Simulation summary

crystal & space group & method & remark & mixing enthalpy with respect to P2/m Ba$_{2}$SrCaTe$_{4}$ and P2/m Pb$_{2}$SrCaTe$_{4}$ [meV per atom] \\
\hline
Ba1 Ca1 Pb1 Sr1 Te4 & #10 & rev-vdW-DF2 & doubtful: it includes the strain energy of another functional's geometry & 19.55 \\